Simulation summary

| compound | symmetry | system | method | remark | result | measured |
|---|---|---|---|---|---|---|
| Al | Fm-3m | (112) surface plane, miscut from (111), without reconstruction | LDA on rescaled PBEsol geometries | not checked against measurements | E_surf 1.13 J/m^2 | Al (Fm-3m): mean surface energy 1.14 J/m² (at 23-32% of melting temperature, possibly oxidized surface, void annealing) |
| unsupported 3-cation-layer ZrO2 (010) slab cleaved from the monoclinic P21/c phase | - | uncovered surfaces | r²SCAN+rVV10 | not checked against measurements; it may have no barrier to the lower form; only metastable | E_surf (mean of both faces) 2.28 J/m^2; energy measured from that of the bulk P21/c monoclinic structure 1270.4 meV per cation; E − E_min (E_min: lowest energy found for this film) 232 meV per cation; magnitude of the vacuum-level offset between the two faces 0.00 eV | - |
| a free-standing (111) film of 8 cation layers cut from monoclinic (P21/c) Hf0.5Zr0.5O2 | - | Hf and Zr in alternate planes, in-plane lattice relaxed, with areas as cut, bare | r²SCAN+rVV10 | not checked against measurements | E_surf (mean of both faces) 1.61 J/m^2; energy measured from that of the bulk P21/c monoclinic structure 307.3 meV per cation; magnitude of the vacuum-level offset between the two faces 0.03 eV | - |
| vacuum-separated HfO2 (010) slab containing 6 cation planes and constructed from the non-centrosymmetric orthorhombic structure (space group Pca2_1) | - | P ∥ c, 1 HF(ads) per face, 26 Å² cell | r²SCAN+rVV10 | not checked against measurements | E_surf (mean of both faces, relative to the crystal and free HF at 0 K) 0.75 J/m^2; total energy referenced to the bulk monoclinic (P21/c) crystal and isolated HF molecules at T = 0 K 249.8 meV per cation; E_rel of the parent crystal (reference: bulk monoclinic P21/c) 44.8 meV per cation; ΔE_ads per HF vs. the bare slab (exothermic if negative) -2.598 eV | - |
| Rh2Si | Pnma | (102) surface plane, outer planes as cut: Rh/Rh/Si/Si at depths of 0.0/0.5/0.7/0.9 Å, axes: 5.5 × 3.9 × 7.4 Å | optB88-vdW//rev-vdW-DF2 | not checked against measurements | E_surf (at mid-range chemical potentials) 2.05 J/m^2 | - |
| (110)-cut slab of alpha-PbO2-type TiO2 (Pbcn) with 4 cationic layers and vacuum on both sides | - | bare slab, Miller indices for a 4.5 × 5.5 × 4.9 Å cell | PBEsol on r²SCAN+rVV10 geometries | not checked against measurements | E_surf (mean of both faces) 1.02 J/m^2; magnitude of the vacuum-level offset between the two faces 0.00 eV | - |
| freestanding (0001)-oriented film of wurtzite GaN (P63mc, 6 cation layers thick) | - | (2×2) surface cell of 35 Å², Cl⁻ added to the positive face and H⁺ to the negative face, 3 of each | PBEsol on r²SCAN+rVV10 geometries | not checked against measurements | E_surf (mean of both faces, relative to the crystal and free HCl at 0 K) -0.07 J/m^2; E − E(bulk P63mc wurtzite + free HCl) at 0 K -11.9 meV per cation; HCl uptake energy of the bare film, normalised to the number of charge pairs placed on its faces (negative if favourable) -4.604 eV | - |
| RhSi | Pnma | (201) surface plane, outer planes as cut: RhSi/Rh/Si/Si at depths of 0.0/0.3/0.6/1.0 Å, axes: 5.6 × 3.1 × 6.4 Å | optB88-vdW//rev-vdW-DF2 | not checked against measurements | E_surf 2.31 J/m^2 | - |